1. tetragonal LiN₂V (I4̄2d), neutral Va_Li, vs. pure elements, 40 atoms/cell: r²SCAN formation energy 4.41 eV
2. monoclinic Ca₃Cu₄Si₂ (C2/m): r²SCAN+rVV10 density of states N(E) averaged over approximately EF ± 0.4 eV 0.419 states/eV per atom
3. trigonal C₂N₄Ta₃W₃ (P3m1), neutral V_Ta (site 1 of 3), supercell of 48 atoms: MVS density of states N(E) averaged over approximately EF ± 0.4 eV 0.194 states/eV per atom
4. tetragonal ordered Hf₀.₅Zr₀.₅Ag (P4mm), (110)-oriented surface, 7.3 Å thick: PBEsol workfunction 4.20 eV
5. In4Ga4P7As (P1), neutral Ga vacancy (site 1 of 4), 32-atom cell: PBEsol mean outward relaxation of the nearest neighbours around the defect -0.227 angstrom, displacement d_max of the most displaced host atom 0.485 angstrom
6. SnGe2 (Imma), (001) surface, 9.0 Å film, hydrogen-capped: HSE06 calculated band gap Eg 0.87 eV
7. FeNiAs (P31m), neutral Fe vacancy, 27-atom cell: r²SCAN (remark: not the ground state) density of states N(E) averaged over approximately EF ± 0.4 eV 0.564 states/eV per atom, spin polarization near EF -17.04 %, total spin moment per cell 21.7 Bohr magnetons, maximum local spin moment 2.962 Bohr magnetons
8. tetragonal HfIr₂Mg (P4/mmm), (110)-oriented surface, 9.1 Å thick: SCAN+rVV10 (remark: doubtful: it includes the strain energy of another functional's geometry) surface energy 2.57 J m-2
9. cubic Cs₂F₆RuTl (Fm3̄m), (110)-oriented surface, 6.5 Å thick: r²SCAN+D3(BJ)-ATM surface energy 0.20 J m-2
10. orthorhombic Mg₂OS (Pmmn): r²SCAN+D3(BJ)-ATM calculated largest spacing between adjacent energy levels near the Fermi level 3.922 eV, calculated occupied-unoccupied gap 3.922 eV
11. trigonal Al₂AsGa₄Sb₅ (P3m1), Sn_Sb (site 3 of 5), on 1 of 20 sublattice sites: HSE06 calculated occupied-unoccupied gap 0.000 eV
12. Ga3TeSeS (Cm): rVV10 ΔEf -0.52 eV per atom
13. LaAuAs (P3m1), (11-20) surface, 4.4 Å film: HISS (remark: doubtful) density of states N(E) averaged over approximately EF ± 0.2 eV 0.556 states/eV per atom
14. ScPd4Au (Cmmm), (100) surface, 4.0 Å film: PET-OMAD-S (machine-learned potential) surface energy 1.68 J m-2
15. monoclinic Mo₈TaW₂ (C2/m): HSE12s density of states N(E) averaged over approximately EF ± 0.4 eV 0.399 states/eV per atom
16. monoclinic Au₆La (C2/c), (010)-oriented surface, 7.8 Å thick: HSE06 density of states N(E) averaged over approximately EF ± 0.2 eV 0.258 states/eV per atom